monoclinic ZrO2, F-Cl pair (F_O–Cl_O), charge +1, spin 1/2, on the O site with 3 Zr at a mean 2.09 Å and the O site with 3 Zr at a mean 2.09 Å, about C1 symmetry, nucleus: O with 4 Zr at 2.17 to 2.26 Å, 2.17 Å from the atom with the most spin; DD-PBE0 on HSE06 geometries; ¹⁷O Fermi contact term: -0.33 MHz; electron–nuclear dipolar coupling constant T for ¹⁷O (A∥ = A_iso + 2T): -2.93 MHz; ¹⁷O CQ: -1.04 MHz; Voronoi spin population of the atom: 0.037 electrons
Bi atom inserted into amorphous Ru50Ti50, relaxed from the largest voids, site-averaged; DFT-r2SCAN (remark: a learned potential made the glass); QTAIM charge of Bi at the saddle point of the hop with the smallest migration barrier: -0.49 e; atomic volume of Bi from Bader analysis, saddle point of the easiest hop: 23.0 Å^3; atomic magnetic moment of Bi at the saddle of the minimum-barrier hop: 0 Bohr magnetons; d_min(Bi–X), X = any atom, at the lowest-energy-barrier saddle point: 2.63 Å
hydroxylated (-111)-oriented monoclinic HfO2 surface with 2.3 × 10¹⁴ terminal and 2.3 × 10¹⁴ bridging OH per cm², band of the O-H stretch of hydrogen-bonded OH bonded to two Hf (one mode per cell) at the reacting site before the step O-H* + O-Hf(OH)3* → (O)2Hf(OH)2* + H2O (earlier: HfCl4 binds at O-H and loses Cl as HCl, then H2O replaces the grafted group's Cl with OH, releasing HCl (three times)), A_cell = 1.3 nm²; DFT-PBEsol (remark: not checked against measurements); surface-normal component of the infrared intensity per cell: 39 km/mol
wurtzite AlN [P63mc], C on N's site next to C on N's site, charge 0; DFT-r2SCAN; Bader effective charge of an individual Al atom at a distance of 1.5 Å from the defect center: 2.34 e; Bader effective charge of an individual Al atom at a distance of 2.0 Å from the defect center: 2.38 e; mean Bader charge on 2 Al atoms at 2.5 Å from the defect centre: 2.37 e; mean Bader charge on 2 N atoms at 2.8 Å from the defect centre: -2.40 e; mean Bader charge on 2 N atoms at 2.9 Å from the defect centre: -2.40 e; mean Bader charge on 2 Al atoms at 2.9 Å from the defect centre: 2.37 e
non-crystalline In–Ga–Zn oxide with [In]:[Ga]:[Zn] = 2:3:1, O atom (of a hydroxyl; neighbours In at 2.18 Å (which has 6 O), In at 2.35 Å (6 O), In at 2.36 Å (6 O); H at 0.974 Å; 0.97 Å from the defect) at interstitial H (charge +1; as a hydroxyl; nearest metals In at 2.7 Å, In at 2.8 Å, In at 2.9 Å, In at 2.9 Å and In at 3.0 Å), spectrum broadened by 1 eV, photon energies calibrated using the experimental ZnO peak; LAK with a full core hole on r2SCAN geometries (remark: such values missed their lab check; a learned potential made the glass); photon energy at which the O K-edge absorption cross section first reaches 0.25 Mb: 533.55 eV; O K-edge XAS centroid (528–548 eV): 538.92 eV; energy of the 1st of 4 peaks in the oxygen K-edge X-ray absorption spectrum: 536.4 eV; O K-edge XAS peak position (peak 2 of 4): 538.9 eV; O K-edge absorption peak energy (3rd of 4 peaks): 542.0 eV; location of the 4th of 4 maxima in the O K-edge absorption cross-section: 543.9 eV
InP [F-43m], Mn on In's site at the P core of the perfect 60° dislocation, Burgers vector 1/2⟨110⟩, line along ⟨110⟩, glide plane (111), core structure: glide set, with a 5/7 ring and a single period, one defect per 16.7 Å of line; HSE06 on r2SCAN geometries (remark: the same calculation in r2SCAN missed its lab check in Si; the core shifts or is rebuilt, so it depends on the defects' spacing; includes the potential of a charged line, which depends on the cell); binding energy to the dislocation (positive = attractive) at a Fermi level 0.81 eV above the VBM: 0.41 eV; binding energy to the dislocation (positive = attractive) at a Fermi level 1.2 eV above the VBM: 0.13 eV
O diffusion into the Al-terminated NiAl(100) surface, 1.5 × 10¹⁴ O atoms/cm², migration from the most favorable site no deeper than 2.15 Å to the most favorable one 2.15–4.3 Å deep; RPBE on rescaled rev-vdW-DF2 geometries (remark: not checked against measurements); overall barrier height excluding zero-point energy: 0.51 eV
TiN/Al0.67Sc0.33N/TiN stack in short circuit ((0001)-oriented wurtzite film, Ti-terminated (111) electrodes), 8 cation planes thick, ordered alloy with zigzag chains of the rarer cation, rock-salt TiN strained to fit the film, single domain, with Mg in place of all the outermost cations at its top interface, polarized away from the top interface; r2SCAN+rVV10 (remark: the same calculation in HSE06 missed its lab check; the electrode is strained by up to 5.6%); electron injection barrier at the electrode from which the polarization points away: 1.62 eV; φBn at the interface where P points from the film into the electrode: 1.75 eV; p-type Schottky barrier with polarisation pointing away from the interface: 1.71 eV; hole barrier Φh at the interface with positive bound polarization charge: 1.58 eV
NbCl5* → NbCl4* + Cl* on Nb-precovered, Si-terminated NbSi2(10-12) (16.9 Nb/nm²), lateral cell area: 1.53 nm²; harmonic transition-state theory on r2SCAN+rVV10//rev-vdW-DF2 (remark: the same calculation in rev-vdW-DF2 missed its lab check on clean surfaces' barriers; the surface itself rearranges; the layer rearranges into a lower form than its reference; an adsorbed state may be short-lived; it may split as it lands; counts from the reactant's rearranged layer; the top may be too high, as its layer is in a higher form than the reactant's; the layer is metastable; only an estimate, as no saddle converged; may be too fast, as any rise to the separated fragments isn't counted); log10(kf/s⁻¹) at 200 °C: 13.0; log10(kf/s⁻¹) at 300 °C: 13.1; log10(kf/s⁻¹) at 400 °C: 13.1
bare SnO2(110) in the rutile structure, ordered monolayer of the carboxylic acid C12H24O2 (R-COOH → RCOO* + H*, R = undecyl, H* on a surface anion), surface density 3.11 molecules per nm², 2 in each cell; rev-vdW-DF2 (remark: this kind of calculation missed its lab check; sensitive to the slab's thickness); height of the monolayer's topmost atom above that of the uncoated surface, excluding hydrogen atoms: 9.8 Å
zincblende SiGe [No. 216], O-F pair (O_i–F_i), an ordered alloy, charge 0, spin 1/2, about Cs symmetry, nucleus: O with 1 Si at 1.62 Å and 1 Ge at 1.86 Å, part of the defect, 2.61 Å from the atom with the most spin; PBEsol on HSE06 geometries (remark: this charge is never the stable one; sensitive to the k-mesh); ¹⁷O Fermi contact term: -34.0 MHz; electron–nuclear dipolar coupling constant T for ¹⁷O (A∥ = A_iso + 2T): -2.41 MHz; ¹⁷O CQ: -5.10 MHz; Voronoi spin population of the atom: 0.027 electrons
hydroxylated anatase TiO2(001), with 4.7 terminal OH per nm², surface Ti atom (bonded to 6 O; 1.5 Å below the adsorbate-free surface's top heavy atom) beside intact adsorbed Hf(NMe2)4, coverage 0.78 per nm²; r2SCAN on r2SCAN+rVV10 geometries (remark: the real surface's full reconstruction is left out; at best metastable, as a reacted form is lower); Bader charge on Ti in the ground state: 2.33 e
amorphous HfO2 on amorphous Al2O3, Al atom (bonded to 3 O at 1.78 to 1.80 Å and 1 Al at 2.70 Å; 1.5 Å from the defect's centre; 5.6 Å into the amorphous Al2O3 from the interface) at an O vacancy (charge 0; 4.2 Å into the amorphous Al2O3 from the interface) in a stack; PBEsol ΔSCF on HSE06 geometries (remark: atoms' shifts narrowly missed their lab check; one small model of the interface; the frozen core made Al's shifts 12% off in test molecules); Al 2p BE shift vs. the same atom without the defect: -0.73 eV; initial-state contribution to the Al 2p core-level shift relative to the same atom without the defect: -0.14 eV; ΔEB^final(Al 2p), screening term only, vs. the same atom without the defect: -0.59 eV
wurtzite ZnS containing 41.7 at.% magnesium relative to total cations, stress-free, single Zn28Mg20S48 special quasirandom structure, collective polarization reversal through the hexagonal-BN-like intermediate; DFT-PBEsol (remark: not checked against measurements); activation barrier for ferroelectric switching: 208.5 meV per formula unit; energy of the polarization-reversed state with respect to the starting state, for a fixed dopant arrangement: -0.1 meV per formula unit
a Ga vacancy near the interface of pseudomorphic Al0.5Ga0.5N on GaN(0001), 4.2 Å into the GaN from interface 2, the N face, (000-1), of GaN against Al0.5Ga0.5N, at a site bonded to 4 N; HISS (remark: one site in one model; the defect moves or rebonds away from this site; the same calculation in HSE06 missed its lab check); (+4/+3) charge transition level above the VBM of GaN: 0.53 eV; (+3/0) charge transition level above the VBM of GaN: 0.99 eV
β-Ga2O3 [C2/m], Ge on Ga's site next to Ti on Ga's site, charge +1, spin 1/2, on the Ga site with 4 O at a mean 1.84 Å and the Ga site with 6 O at a mean 2.00 Å, about C1 symmetry, nucleus: Ti with 6 O at 1.96 to 2.13 Å, part of the defect and with the most spin; DFT-HSE06 (remark: not checked against measurements); ⁴⁷Ti QCC: 34.0 MHz; asymmetry parameter of the electric-field-gradient (EFG) tensor: 0.56
amorphous In-Ga-Zn oxide (In:Ga:Zn = 2:1:3), O atom (bonded to 4 Zn; 3.29 Å from the defect) at an O vacancy (charge +2; the missing O was bonded to 2 In and 2 Zn; nearest metals Zn at 1.8 Å, In at 2.6 Å, Zn at 2.6 Å, In at 2.7 Å and In at 3.4 Å); LAK on r2SCAN geometries (remark: such values missed their lab check; a learned potential made the glass; includes a lasting rearrangement of the glass); oxygen-17 quadrupolar coupling C_Q: 2.72 MHz
H-transfer step AlH3(N(CH3)3)* → AlH2(N(CH3)3)* + H* on Ru(0001) carrying 11.8 preadsorbed F per nm², lateral cell area: 1.02 nm²; harmonic transition-state theory on rev-vdW-DF2 (remark: this method missed its lab check on clean surfaces' barriers; the saddle has no imaginary mode on a rigid slab; any barrier to entering the layer is left out; the saddle is mainly another motion than the bond's breaking; may be too fast, as any rise to the separated fragments isn't counted); log10 of the probability of reaction per impinging gas molecule at 300 °C, provided the layer does not block it: 0.0
aqueous cleavage of the Si-O bond of Si(OH)2-O in the ring Si(OH)2O(SiH2O)2 (a cluster model of strained SiO2) by two HF, microsolvated by 3 additional H2O, c(preassociated etchant) = 1 mol/L, associative path; ωB97M-V/C-PCM//B3LYP-D4 (remark: this method missed its lab check); Gibbs energy of activation at 25 °C taken as the largest increase from the reactants or any preceding minimum: 65.6 kJ/mol; log10 of the Eyring rate constant per bond (s⁻¹) at 25 °C and 1 M preassociated etchant: 1.3
β2(2×4) GaAs (001) slab with an otherwise bare surface, reaction Ga(C2H5)2* → GaC2H5* + H* + C2H4(g) (β-hydride elimination; the group's β H atom goes to a surface As atom that is two bonds from its site) at a threefold atom at the trench's edge and the dimer atom that it bears (Ga-H and As-Ga(C2H5)2), lateral cell area of 2.55 nm²; transition-state theory on rev-vdW-DF2//r2SCAN+rVV10 (remark: not checked against measurements); log10(k/s⁻¹) from the start of the reaction path at 400 °C: -1.8; log10(k/s⁻¹) from the start of the reaction path at 550 °C: 0.9; log10(k/s⁻¹) from the start of the reaction path at 700 °C: 2.8
bulk solid phase of BaF2 [Fm-3m], etch reaction BaF2(s) + CO(g) → BaF2(CO)(g); ωB97M-V//r2SCAN+rVV10 (remark: only r2SCAN+rVV10 has a lab check's verdict); ΔE_rxn per atom removed (overall reaction): 3.93 eV
non-crystalline In–Ga–Zn oxide with [In]:[Ga]:[Zn] = 4:1:1, Ga atom (bonded to 4 O; 3.88 Å from the defect) at interstitial H (charge -1; as a hydroxyl; nearest metals Zn at 2.4 Å, In at 2.6 Å, In at 2.7 Å, In at 3.0 Å and In at 3.3 Å); DFT-r2SCAN (remark: not checked against measurements; a learned potential made the glass; metals trap two of the electrons, and in HSE06 such forms are almost never as stable as charge +1; includes a lasting rearrangement of the glass; without the cell's charged background, about 0.2 eV higher per unit of positive charge; with the core hole its sign may differ); Ga 1s XPS binding energy shift (initial-state approximation) referenced to the mean of all Ga sites in the defect-free film: 0.52 eV; initial-state Ga 1s core-level binding energy shift relative to the same atom in the defect-free structure: 0.16 eV
noncrystalline SiO2 surface with 4.1 OH per 100 Å², etch step (*O)SiF3 + Cl2(g) → *OCl + SiClF3(g) (Cl2 breaking the last Si-O back bond; once the site has reacted with 1 HF), initial d(Si-F) = 1.56, 1.57, 1.58 Å and d(Si-O) = 1.59 Å at the reacting Si, 1.59 Å bond broken, cell area 1.45 nm²; r2SCAN+rVV10 (remark: one patch of a glass that a learned potential made; one site of one small amorphous model; the surface is metastable, as it has a lower form); zero-point energy term ΔZPE in the reaction barrier from the adsorbed state: -0.02 eV; ZPE correction to the transition-state energy relative to the separated reactants: -0.01 eV; zero-point contribution to the adsorption energy of the reactant: 0.02 eV; ZPVE term in ΔEr (sep. reactants → sep. products): -0.02 eV
substitutional Si on the W site next to S vacancy in freestanding 2H-WS2 monolayer; DFT-HSE06 (remark: a lower bound, as the guest's own compounds aren't counted; not checked against measurements); neutral-state formation energy, W-rich, relative to Si in the cubic diamond structure (Fd-3m): 4.32 eV; neutral-state formation energy, S-rich, relative to Si in the cubic diamond structure (Fd-3m): 2.95 eV